Calculated properties

HSE06 run on c-BN, carbon at the boron position paired with beryllium at the boron position, lowest formation energy configuration for each q (remark: not checked against measurements) finished: relaxation volume ΔV_rel of the 0 charge state = 1.0 Å3, lower bound over defect orientations of the formation energy change per unit tensile biaxial strain in the (001) plane, defect charge 0 = -52 meV/%, maximum dE_f/dε over defect orientations for biaxial tensile strain in the (001) plane, charge state 0 = -34 meV/%, minimum ∂E_form/∂ε over orientations, uniaxial tension along [110] with lateral relaxation, charge state 0 = -32 meV/%, strain derivative of the defect formation energy for uniaxial stress along [110] (tensile strain positive), charge state 0, maximum over defect orientations = -16 meV/%
HSE06 run on alpha-As2Te3 (C2/m), cobalt interstitial (remark: a lower state may be missing; spin-orbit coupling matters here, and is left out; less sure for a partly filled d or f shell; a less sure level; this method missed its lab check) finished: E(-/2+) - E_VBM = 0.47 eV, E_CBM - E(-/2+) = 0.26 eV
HSE06 run on c-In2O3, zinc at the indium position paired with germanium at the indium position, charge +1, spin 1/2, on the In site with 6 O at a mean 2.18 Å and the In site with 6 O at a mean 2.19 Å, about C1 symmetry, nucleus: In with 6 O at 2.11 to 2.27 Å, 2.27 Å from the atom with the most spin (remark: a lower, rearranged state exists; the isotropic part lacks core polarization) finished: principal ¹¹⁵In hyperfine coupling constant of smallest magnitude = -82.1 MHz, intermediate-magnitude principal value of the ¹¹⁵In hyperfine tensor = -83.6 MHz, A(¹¹⁵In) principal value (largest in magnitude) = -87.3 MHz
PBEsol on r2SCAN+rVV10 geometries run on free-standing (001) slab of monoclinic (P21/c) Hf0.5Zr0.5O2 with 6 cation layers, Hf and Zr in alternate planes, 2×1 cell, bare, doped with 1 La for Hf and 1 F for O per 53 Å² cell, dopants in the outermost cation layer at the face with the lower vacuum level before doping (remark: not checked against measurements) finished: E_sol(La), hexagonal La2O3 and HF consumed, monoclinic HfO2 and H2O released = -2.615 eV per La, vacuum-level step of the doped film minus that of the undoped film (each as the originally higher-level face minus the other) = 0.89 eV
r2SCAN run on amorphous indium gallium zinc oxide with an atomic ratio of In:Ga:Zn = 2:1:1, Ga atom (bonded to 5 O; 2.43 Å from the defect) at interstitial H (charge -1; as a hydroxyl; nearest metals Ga at 2.4 Å, In at 2.5 Å, Ga at 2.7 Å, Zn at 2.7 Å and In at 2.7 Å) (remark: not checked against measurements; a learned potential made the glass; metals trap two of the electrons, and in HSE06 such forms are almost never as stable as charge +1; includes a lasting rearrangement of the glass; without the cell's charged background, about 0.2 eV higher per unit of positive charge; with the core hole its sign may differ) finished: initial-state chemical shift of the Ga 1s binding energy from its mean in the defect-free film = -0.31 eV, initial-state chemical shift of the Ga 1s XPS binding energy from the same atom's defect-free value = -0.01 eV
HSE06-D3(BJ) on r2SCAN+rVV10 geometries run on parallel bilayer of Sb2Te3 midway between AbCaB CaBcA and AbCaB AbCaB stacking, anion positions in capital letters, lowest atomic plane first (remark: not checked against measurements; sensitive to the layer spacing, which this method didn't relax) finished: energy relative to AbCaB CaBcA stacking = 84.44 meV per unit cell
ωB97M-V/C-PCM//B3LYP-D4 run on reaction of H3PO4 with the hafnium silicate model compound HfF3-OSi(OH)3 to break the Hf–O bond under aqueous conditions, extra explicit H2O: 3, etchant: 1 mol/L, path: alternative to lowest found, mechanism: metal binds incoming group first (remark: this method missed its lab check; the metal has fewer neighbors than in many solids, so may react far more easily than its film; the metal may hold too few waters; ωB97M-V's barriers on metals are below measured ones; forms with a further bridge, which can be much lower, were left out) finished: effective activation Gibbs energy at 25 °C (maximum rise above the lowest preceding minimum, reactants included) = 48.1 kJ/mol
optB88-vdW//rev-vdW-DF2 run on RhCl2* → RhCl* + Cl* on Al/Rh-terminated RhAl(110) with 5.9 preadsorbed AlCl per nm², A = 1.01 nm² (remark: this method puts whole depositions too far uphill; the layer rearranges into a higher form than its reference, and a lower one may exist; an adsorbed state may be short-lived) finished: reaction energy for separately adsorbed reactants and products = -2.65 eV
PBEsol run on bare (0001) facet of β-phase Si3N4, band of the symmetric C-H stretch of CH3 bonded to Si (one mode per cell) at the reacting site after the step SiMe3(NMe2) → SiMe3* + NMe2*, simulation cell of 1.5 nm² (remark: the product may have lower forms) finished: average interatomic distance in the bonds that stretch = 1.104 angstrom
r2SCAN-D4//ωB97X-D3(BJ) run on gas-phase electron-impact dissociative ionization of Pt(CO)3·py to Pt(CO)3⁺ + neutral pyridine, with 2 electrons outgoing, py: pyridine (remark: not checked against measurements) finished: thermochemical threshold at 0 K = 9.15 eV
r2SCAN molecular dynamics run on clean TiN(100) surface after addition of 5.6 H/nm², recoil ejection of NH2 from the surface, one run with NH2 recoiling as a unit at an initial 4.055 eV along the outward normal, bound to the surface by 2 N–Ti bonds, its N starting 0.71 Å below the uppermost atom, 0.71 nm² supercell at 0 K finished: magnetic moment summed over the atomic spheres of the NH2 at 8 fs = 0.00 μB, magnetic moment summed over the atomic spheres of the NH2 at 16.95 fs = 0.00 μB, magnetic moment summed over the atomic spheres of the NH2 at 30.45 fs = 0.00 μB, magnetic moment summed over the atomic spheres of the NH2 at 48.45 fs = 0.44 μB, magnetic moment summed over the atomic spheres of the NH2 at 70.95 fs = 0.52 μB
HSE06 run on sinoite (Si2N2O), nitrogen-on-oxygen antisite defect paired with carbon at the nitrogen position, lowest formation energy configuration for each q (remark: the supercell may bias an open shell's anisotropy; not checked against measurements) finished: lowest principal value of the defect elastic dipole, q = +1, Fermi energy at the valence-band maximum (expansion positive) = -20.4 eV, second-largest principal value of the elastic dipole tensor Pij at q = +1 with the Fermi level at the valence band edge (positive sign for expansion) = -0.6 eV, largest eigenvalue of the defect force-dipole tensor at charge +1, with the Fermi level at the valence band edge (positive when the defect expands the lattice) = 9.7 eV
PBEsol on HSE06 geometries run on beta-Ga2O3 (C2/m), Be on Ga's site next to Fe on Ga's site, charge -1, spin 5/2, on the Ga site with 4 O at a mean 1.84 Å and the Ga site with 6 O at a mean 2.00 Å, about C1 symmetry, nucleus: O with 2 Ga at 1.83 Å and 1 Fe at 1.97 Å, 1.97 Å from the atom with the most spin finished: isotropic hyperfine parameter a for ¹⁷O = -17.4 MHz, electron–nuclear dipolar coupling constant T for ¹⁷O (A∥ = A_iso + 2T) = -1.74 MHz, ¹⁷O quadrupolar coupling constant CQ = 5.71 MHz, Voronoi atomic spin population ρ = 0.131 electrons
RPBE//r2SCAN+rVV10 run on clean Si(001)-(2×1) under +3.0% biaxial strain, reaction S (adatom) + Si (top layer) → S (top layer) + Si (adatom) (an adatom's exchange into the top layer), surface supercell of 2.51 nm² (remark: not checked against measurements; a bare dimer is flat rather than buckled in some state; a lower path may exist; a structure isn't fully relaxed; on this stretched face a flat dimer may be lower) finished: reaction barrier, largest energy increase from a minimum to a saddle = 2.18 eV, energy barrier of the reverse step = 0.97 eV
r2SCAN+rVV10//rev-vdW-DF2 run on *CH3CH → *CH3 + *CH on the Al-terminated (10-11) facet of Ni2Al3 (remark: the same calculation in rev-vdW-DF2 missed its lab check) finished: forward barrier Ea,fwd, referenced to the adsorbed reactant = 1.45 eV
HSE06 run on GaN, sulfur at the nitrogen position paired with iron at the gallium position, charge 0, spin 2, about Cs symmetry, nucleus: S with 3 Ga at 2.23 to 2.24 Å and 1 Fe at 2.29 Å, part of the defect, 2.29 Å from the atom with the most spin (remark: the isotropic part lacks core polarization) finished: isotropic component of the sulfur-33 hyperfine interaction = 11.7 MHz, dipolar part T of the ³³S hyperfine tensor (A∥ = A_iso + 2T) = 1.04 MHz
HSE06 run on MgO, nitrogen at the oxygen position paired with gallium at the magnesium position, lowest formation energy configuration for each q (remark: not checked against measurements) finished: E(0/+) - E_VBM = 1.58 eV, shift per unit pressure of the (+1/0) defect level measured from the valence band edge, ET − EV = -2 meV/GPa, ∂(E_CBM − ε(+1/0))/∂P = 67 meV/GPa
r2SCAN with half a core hole run on a-Ga-Zn-O (cation ratio Ga:Zn = 2:1), O atom (neighbours Ga at 1.93 Å (which has 4 O), Ga at 2.01 Å (4 O), Zn at 2.10 Å (4 O), Zn at 2.12 Å (4 O); 2.54 Å from the defect) at an O vacancy (charge +2; the missing O was bonded to 2 Ga and 1 Zn; nearest metals Ga at 2.0 Å, Ga at 2.4 Å, Zn at 2.9 Å, Ga at 3.0 Å and Zn at 3.7 Å), broadening width 1 eV, energies corrected to reproduce the experimental peak in ZnO (remark: not checked against measurements; a learned potential made the glass; includes a lasting rearrangement of the glass) finished: σ_peak (O K-edge absorption, 1st of 3 peaks) = 1.87 Mb, absolute height of the 2nd of 3 peaks in the oxygen K-edge absorption spectrum = 0.95 Mb, peak absorption cross section σ_peak at the oxygen K edge (3rd peak out of 3) = 0.61 Mb
HSE06//r2SCAN+rVV10 run on initially bare anatase TiO2(001), after adsorbing 10.9 HCl per nm², removal of one surface atom as H2O(g), 1.28 nm² cell (remark: not checked against measurements; a rebuilt layer, which a real surface needn't reach; an upper bound; may include the layer's own relaxation; the starting surface has a lower form) finished: energy of removal at the most favourable site found, using surface ligands where any are needed = 0.53 eV
ωB97M-V//r2SCAN+rVV10 run on bare α-Al2O3(0001), reaction SiCl3* → SiCl2* + Cl* (further dissociation; following Si2Cl6 → SiCl3* + SiCl3*; the grafted Si is bonded to one O of the surface; SiCl3 = trichlorosilyl), 1.37 nm² cell (remark: not checked against measurements) finished: activation energy from the start of the reaction path = 0.09 eV, energy barrier of the reverse step = 0.01 eV
ωB97M-V/C-PCM//B3LYP-D4 run on reaction Si(CH2CH2CF3)(CH3)2-OSiH3 + OH⁻ (aqueous Si–O cleavage, cluster model for silylated oxides or low-k films), explicit solvation by 3 further H2O, 1 mol dm⁻³ etchant, by an associative mechanism (remark: this method missed its lab check; the change with temperature is unreliable) finished: base-10 logarithm of the per-bond Eyring rate in s⁻¹ at 80 °C and an etchant concentration of 1 mol L⁻¹ = 1.0
r2SCAN run on amorphous InGaZnO4 of low density (5.53 g/cm³), In atom (bonded to 5 O; 3.73 Å from the defect) at an O vacancy holding one H (charge -1; as H on metal; the missing O was bonded to 3 In and 1 Zn; nearest metals Zn at 2.1 Å, In at 2.3 Å, In at 2.5 Å, In at 2.5 Å and In at 2.8 Å) (remark: not checked against measurements; a learned potential made the glass; it may ionize in a larger cell; metals trap two of the electrons, and in HSE06 such forms are almost never as stable as charge +1; without the cell's charged background, about 0.2 eV higher per unit of positive charge; with the core hole its sign may differ) finished: initial-state chemical shift of the In 1s binding energy from its mean in the defect-free film = -0.03 eV, initial-state chemical shift of the In 1s XPS binding energy from the same atom's defect-free value = -0.16 eV
r2SCAN+rVV10 run on germanium (111) surface, fully chlorine-terminated with one Cl per top Ge atom, after adsorbing 1.6 Cl per nm², cell area 1.25 nm² (remark: a rebuilt layer, which a real surface needn't reach; from a provisional projection) finished: average Cl–Ge ICOHP of added Cl bonded to 1 Ge = -6.05 eV, average covalent bond order ICOBI between Cl and Ge for newly added Cl bonded to 1 Ge = 0.81
PBEsol ΔSCF on r2SCAN geometries run on AlAs, oxygen at the arsenic position paired with carbon at the arsenic position, charge 0, atom: C with 4 Al at 1.94 to 2.03 Å, part of the defect (remark: such values missed their lab check; one k-point can split like atoms by about 0.3 eV) finished: ΔEB(C 1s) relative to C_As (q = -1) = 0.41 eV
HISS run on monoclinic HfO2 (P21/c), Si on Hf's site next to W on Hf's site, net spin 1 μB at charge -1 and 2 μB at charge -2, in a metastable form at charge -1 (remark: may be a broken-symmetry spin state; a lower electronic state was found; such values missed their lab check) finished: vertical optical transition energy for electron ionization at q = -2 = 2.59 eV
r2SCAN run on SiC (F-43m), biaxial tension, εxx = εyy, σzz = 0, z ⊥ (100) finished: εzz at εxx = εyy = 24% = -18.0 %, εzz at εxx = εyy = 26% = -19.6 %, εzz at εxx = εyy = 28% = -21.8 %, εzz at εxx = εyy = 30% = -24.1 %, εzz at εxx = εyy = 32% = -38.3 %
harmonic transition-state theory on optB88-vdW//rev-vdW-DF2 run on dissociation of adsorbed Co(CO)4 into adsorbed Co(CO)3 and CO on the Co/Si-terminated CoSi(100) surface bearing 5.1 CH3 per nm², A = 1.17 nm² (remark: the same calculation in rev-vdW-DF2 missed its lab check on clean surfaces' barriers; a pose with a barely broken bond is lower; an adsorbed state may be short-lived; it may split as it lands; the barrier may be too low, as DFT didn't follow the whole path; no saddle was found on the path; may be too fast, as any rise to the separated fragments isn't counted) finished: log10 of the forward rate coefficient in s⁻¹ at 200 °C = 11.5, log10 of the forward rate coefficient in s⁻¹ at 300 °C = 11.8, log10 of the forward rate coefficient in s⁻¹ at 400 °C = 12.0
LAK on r2SCAN geometries run on a-In-Zn-O (cation ratio In:Zn = 1:2), O atom (bonded to 1 In and 3 Zn; 3.06 Å from the defect) at an O vacancy with one H 4.2 Å away (charge -1; as H on metal; the missing O was bonded to 2 In and 2 Zn; the metals nearest to the vacant site are In at 1.6 Å, Zn at 2.0 Å, Zn at 2.5 Å, In at 3.1 Å and Zn at 3.3 Å) (remark: such values missed their lab check; a learned potential made the glass; it may ionize in a larger cell; metals trap two of the electrons, and in HSE06 such forms are almost never as stable as charge +1) finished: C_Q (e²qQ/h) of ¹⁷O = -1.61 MHz
LAK on r2SCAN geometries run on amorphous indium gallium zinc oxide with an atomic ratio of In:Ga:Zn = 1:3:6, Zn atom (bonded to 4 O at 1.90 to 2.00 Å), quenched, defect-free, sample ID 8 (remark: such values missed their lab check; a learned potential made the glass) finished: electric quadrupole interaction constant C_Q(⁶⁷Zn) = -15.6 MHz
optB86b-vdW on r2SCAN geometries run on Nb4N3 (I4/mmm), vacancy-mediated zirconium diffusion, occupying the Nb lattice site, associated with a missing Nb atom (remark: the same calculation in r2SCAN missed its lab check) finished: Q at fixed vacancy concentration = 3.81 eV
harmonic transition-state theory on r2SCAN+rVV10//rev-vdW-DF2 run on the reaction Si(CH3)(CHCH2)* → SiCHCH2* + CH3* on Al/Cu-terminated η2-CuAl(001) (axes b < c < a) (remark: the same calculation in rev-vdW-DF2 missed its lab check on barriers) finished: log10 of the forward rate coefficient in s⁻¹ at 200 °C = 2.9, log10 of the forward rate coefficient in s⁻¹ at 300 °C = 4.6, log10 of the forward rate coefficient in s⁻¹ at 400 °C = 5.9, 300 °C reverse rate constant per site at unit coverages, log10(k/s⁻¹) = 6.4
RPBE//rev-vdW-DF2 run on reaction Ru(C6H6)(tmm)* → Ru(CH2C(CH)CH2)(C6H6)* + H* on Ru(0001) precovered with 10.1 O per nm², 1.59 nm² cell, tmm: trimethylenemethane (remark: any barrier to entering the layer is left out) finished: transition-state energy relative to the gas-phase reactant = 1.82 eV